DFT results

With DFT (r2SCAN), we obtain for tetragonal KNpF8 (space group P4/nmm) an ab-plane hole mass of 6.5 m0. Calculations on hexagonal BaY4Si3O13 (space group P63) with DFT (r2SCAN) yield a hole eff. mass (c direction) of 2.1 m0. With DFT (r2SCAN), we obtain for tetragonal NaAuC2 (space group P4/mmm) an ab-plane hole mass of 0.88 m0 and a hole eff. mass (c direction) of 0.78 m0. With DFT (r2SCAN), we obtain for K2Mn3S4 (space group P2/c) a hole effective mass along b of 1.4 m0, a hole effective mass at 4 degrees from the crystallographic c direction of 5.4 m0 and a hole effective mass at 4° from the normal to the bc plane of 39 m0.